Calculated properties

Compound, Space group, Case, Method, Remark, Result, experiment
InAl7As7P, Cm, -, PBEsol, -, atomic volume 23.2 A^3/atom, -
Pt6Ag2Zn, Fmmm, +3.6% biaxial strain parallel to (001), r²SCAN, -, density of electronic states g(E) within roughly 0.2 eV on either side of the Fermi level 0.893 states/eV per atom; ΔE vs. the undeformed cell 23.10 meV per atom; average in-plane stress (tensile positive) 5.855 GPa, -
NaTbTe2, R-3m, -, PBE0-1/3, -, net magnetic moment μ 1.50 μ_B/atom, -
Mo2Re2S3Te5, P3m1, at p = 0.5 GPa, HSE06, -, density of electronic states g(E) within roughly 0.4 eV on either side of the Fermi level 0.215 states/eV per atom; near-E_F spin polarization 47.17 %; largest atomic spin magnetic moment 0.804 μB, -
NbNi7, Fm-3m, -, LDA, doubtful, E_f -0.09 eV atom⁻¹, -
Ge2H12B2N2, P2_1/c, -, HSE06, -, computed energy gap 5.06 eV, -
Y2Ni3ZnGe4, P-4m2, at 4 GPa, PBEsol, -, computed energy gap 0.00 eV, -
RbPaF6, Cmme, at p = 2.5 GPa, r2SCAN+D3(BJ), doubtful: two programs disagree under rVV10, hole effective mass m_h* harmonically averaged over directions 4.151 m_0, -
ReTe2Cl12, P-1, -1.2% uniaxial strain parallel to [001], r2SCAN-L, -, net magnetic moment μ 0.20 μ_B/atom, -
CaTa2Sb2O11, Cm, -, SevenNet-0 (machine-learned potential), -, lowest q = 0 optical phonon frequency ν_opt (minus sign if imaginary) -106.6 cm-1, -
Sc5AsSe4, Immm, -, MACE-MPA-0 (machine-learned potential), without LO-TO splitting, maximum zone-center phonon frequency (no LO-TO splitting) 230 cm-1, -
Bi2In2Sb2S9, C2/m, -, HSE06+D3(BJ), -, computed energy gap 1.13 eV, -
ordered PbS0.5Se0.5, P4/mmm, -, r²SCAN, -, ΔE relative to Pmn21 2.16 meV per atom, -
1T-niobium(IV) telluride, -, "uniaxial [11-20] strain of -2.4%, laterally clamped", optB88-vdW, -, computed energy gap 0.00 eV, "unstrained NbTe2 (phase not stated): band gap = 0 eV (metallic, no gap)"
In3AlAs2Sb2, P-4m2, on the lattice of In3AlP2Sb2, HSE06, -, computed energy gap 0.87 eV, -
D022 VPt3, -, -0.75% biaxial strain parallel to (100), MEAM (force field), -, ΔE vs. the undeformed cell 1.827 meV per atom; average in-plane stress (tensile positive) -2.732 GPa, -
MgZn2Cl6, C2/m, -1.5% biaxial strain parallel to (001), rVV10, -, effective mass of electrons 0.40 m_0, -
TaMo2Si2C5, P3m1, -, MS2, -, computed energy gap 0.00 eV, -
Al3B2P5, I-4m2, -, HSE06, -, atomic volume 16.6 A^3/atom, -
Pb2In2S3Po2, P-3m1, +0.8% biaxial strain parallel to (0001), optB88-vdW, -, density of electronic states g(E) within roughly 0.2 eV on either side of the Fermi level 0.098 states/eV per atom, -
fergusonite lanthanum orthoniobate, C2/c, shear strain of +0.75% between the [100] and [010] directions, r2SCAN+D3(BJ)-ATM+SOC, -, effective mass of electrons 1.28 m_0, -
Re4Fe2PtNi3, P4mm, -, vdW-DF-cx, -, net magnetic moment μ 0.42 μ_B/atom, -
rock-salt mercury(II) telluride, -, at p = 3 GPa, PBEsol, -, computed energy gap 0.00 eV, HgTe (F-43m) at ambient pressure: band gap = 0.0 eV (300 K)
LiMgAu8Zn2Ga4, I4/mmm, -, LDA, -, computed energy gap 0.00 eV, -